{"formula": "SrZr(PO4)2", "sg": "P-3m1", "xc": "r2SCAN", "mean electron mass [electron masses]": 0.92}
{"formula": "K₂La₂US₆", "sg": "C2/m, #12", "xc": "r2SCAN+rVV10", "largest spin moment within a sphere [μB]": 1.90}
{"formula": "Fe2TiIn", "sg": "P4/mmm", "xc": "r2SCAN", "states at the Fermi level [per eV per atom]": 0.83}
{"formula": "MnCo₂Pt₉", "sg": "P4/mmm, #123", "xc": "r2SCAN", "states at the Fermi level per eV per atom of its element (Mn 3d)": 0.22, "states at the Fermi level per eV per atom of its element (Co 3d)": 0.55, "states at the Fermi level per eV per atom of its element (Pt 5d)": 0.81}
{"formula": "Y3ScZn4", "sg": "R-3m", "xc": "r2SCAN", "wavelength (dip in reflectance) [nm]": 480, "reflectance (dip in reflectance) [%]": 46}
{"formula": "AgCu₄(PO₄)₃", "sg": "C2/c, #15", "xc": "r2SCAN+U", "electrons per atom (filled shells, O 2p)": 5.1, "band centre from the valence band top (filled shells, O 2p) [eV]": -3.89}
{"formula": "C4H3N5O3", "sg": "P21/c", "xc": "r2SCAN+rVV10 shifted to the HSE06 gap", "refractive index at 589 nm (at 41° from c)": 1.70, "refractive index at 589 nm (along b)": 2.14, "refractive index at 589 nm (at 13° from a)": 2.75}
{"formula": "Li3PaSe4", "sg": "P2/c", "xc": "r2SCAN", "electrons per atom (filled shells, Pa 6d)": 2.8, "electrons per atom (filled shells, Pa 5f)": 1.7, "band centre from the valence band top (filled shells, Pa 5f) [eV]": -1.05, "electrons per atom (filled shells, Se 4p)": 4.7, "band centre from the valence band top (filled shells, Se 4p) [eV]": -1.65}
{"formula": "RbSb₂Se₄", "sg": "P1̄, #2", "xc": "r2SCAN+rVV10", "distance to the next valence band [eV]": 0.29}
{"formula": "Mg₄Pd₅Sn₄", "sg": "R3m, #160", "xc": "r2SCAN", "volume [Å³ per atom]": 19.6}
{"formula": "double perovskite La₂MgPtO₆", "xc": "r2SCAN", "field gradient Vzz (La) [×10²¹ V/m²]": -11.7, "field gradient's asymmetry (La)": 0.37, "quadrupole coupling size (La) [MHz]": 58.0, "highest NQR line (La) [MHz]": 12.3, "field gradient Vzz (Mg) [×10²¹ V/m²]": -0.08, "field gradient's asymmetry (Mg)": 0.49}
{"formula": "Ta₄FeC₂", "sg": "Cmcm, #63", "xc": "r2SCAN", "site moments (Fe) [μB]": 1.67}
{"formula": "Ag2AuZn4", "sg": "Cmmm", "xc": "r2SCAN", "plasma frequency [eV]": 6.84, "rms Fermi velocity [×10⁵ m/s]": 10.9, "resistivity times mean free path [×10⁻¹⁶ Ω m²]": 12.0, "lowest plasma frequency [eV]": 6.39, "highest plasma frequency [eV]": 7.09, "resistivity times mean free path along best axis [×10⁻¹⁶ Ω m²]": 11.0}
{"formula": "Li₃PuTi₂S₆", "sg": "C2/m, #12", "xc": "r2SCAN", "electrons per atom (filled shells, Pu 6d)": 2.3, "electrons per atom (filled shells, Pu 5f)": 5.3, "band centre from the Fermi level (filled shells, Pu 5f) [eV]": -1.02, "electrons per atom (filled shells, Ti 3d)": 2.6, "band centre from the Fermi level (filled shells, Ti 3d) [eV]": -2.82, "electrons per atom (filled shells, S 3p)": 4.8}
{"formula": "Heusler GdCu₂In", "xc": "r2SCAN", "colour CIELAB (L*)": 81, "colour CIELAB (a*)": 0.00, "colour CIELAB (b*)": 24, "colour CIELAB (C*)": 24}
{"formula": "ZnMo₂O₄", "sg": "P1̄, #2", "xc": "r2SCAN+U", "gap slope with pressure [meV/GPa]": -9.9, "theoretical gap slope with log volume [eV]": 1.48, "log moment slope with log volume": 0.00, "hydrostatic bulk modulus [GPa]": 149}
{"formula": "MgRuB₂", "sg": "Pnma, #62", "xc": "r2SCAN", "field gradient Vzz (Mg) [×10²¹ V/m²]": 0.49, "field gradient's asymmetry (Mg)": 0.53, "quadrupole coupling size (Mg) [MHz]": 2.36, "highest NQR line (Mg) [MHz]": 0.676, "field gradient Vzz (Ru) [×10²¹ V/m²]": 6.34, "field gradient's asymmetry (Ru)": 0.18}
{"formula": "Cu₈Ga₂Al", "sg": "C2/m, #12", "xc": "r2SCAN", "states at the Fermi level per eV per atom of its element (Cu 3d)": 0.092, "states at the Fermi level per eV per atom of its element (Ga 4s)": 0.067, "states at the Fermi level per eV per atom of its element (Ga 4p)": 0.40, "states at the Fermi level per eV per atom of its element (Al 3p)": 0.45}
{"formula": "V₆RuGa", "sg": "Pm3̄, #200", "xc": "r2SCAN", "electrons per atom (filled shells, Ga 4p)": 2.7, "band centre from the Fermi level (filled shells, Ga 4p) [eV]": -3.15}
{"formula": "Ba₃Pt₄Sn₄", "sg": "Immm, #71", "xc": "r2SCAN", "permittivity at 633 nm (ε1)": -6.3, "permittivity at 633 nm (ε2)": 12}
{"formula": "Cr₃CoN", "sg": "Cmcm, #63", "xc": "r2SCAN", "electrons per atom (filled shells, Cr 3d)": 4.9, "band centre from the Fermi level (filled shells, Cr 3d) [eV]": -2.27, "electrons per atom (filled shells, Co 3d)": 7.8, "band centre from the Fermi level (filled shells, Co 3d) [eV]": -2.24, "electrons per atom (filled shells, N 2p)": 4.2, "band centre from the Fermi level (filled shells, N 2p) [eV]": -5.83}
{"formula": "FeCoPdPt", "sg": "I4̄m2, #119", "xc": "r2SCAN", "electrons per atom (filled shells, Fe 3d)": 6.5, "band centre from the Fermi level (filled shells, Fe 3d) [eV]": -3.62, "electrons per atom (filled shells, Co 3d)": 7.7, "band centre from the Fermi level (filled shells, Co 3d) [eV]": -2.52, "electrons per atom (filled shells, Pd 4d)": 9.3, "band centre from the Fermi level (filled shells, Pd 4d) [eV]": -3.53}
{"formula": "CsNaPuCl₆", "sg": "P3̄1c, #163", "xc": "r2SCAN+rVV10", "shear modulus [GPa]": 3.5, "Young's modulus [GPa]": 9.7, "Poisson ratio": 0.37, "density [g/cm³]": 3.18, "hydrostatic bulk modulus [GPa]": 11.2, "universal anisotropy index": 5.5}
{"formula": "La6Bi5Te", "sg": "C2/m", "xc": "r2SCAN+rVV10", "energy of formation [eV per atom]": -1.42}